Calculated properties

HSE run on silicon-I, Fe–H complex (Fe_i–H_i), charge +1, spin 1, about Cs symmetry, nucleus: Si with 1 H at 1.64 Å, 4 Si at 2.36 to 2.55 Å and 1 Fe at 2.44 Å, 2.44 Å from the atom with the most spin (remark: the isotropic part lacks core polarization) finished: A_iso(²⁹Si) = 24.1 MHz, ²⁹Si anisotropic hyperfine parameter b (with A∥ = a + 2b) = -2.70 MHz
DD-PBE0 on HSE06 geometries run on beta-silicon nitride in P63/m, C–C complex (C_Si–C_Si), charge -1, spin 1/2, about C1 symmetry, nucleus: Si with 4 N at 1.72 to 1.76 Å, 2.77 Å from the atom with the most spin (remark: this charge is never the stable one; the isotropic part lacks core polarization) finished: A_iso(²⁹Si) = -53.9 MHz, ²⁹Si anisotropic hyperfine parameter b (with A∥ = a + 2b) = -3.31 MHz
r2SCAN on HSE06 geometries run on 4H-silicon carbide, B in an interstitial position (B_i), 4H polytype, charge +2, spin 1/2, about C3v symmetry, nucleus: Si with 4 C at 1.87 to 2.02 Å, 3.67 Å from the atom with the most spin, mean of 3 alike (remark: the isotropic part lacks core polarization) finished: A_iso(²⁹Si) = -26.9 MHz, ²⁹Si anisotropic hyperfine parameter b (with A∥ = a + 2b) = -2.62 MHz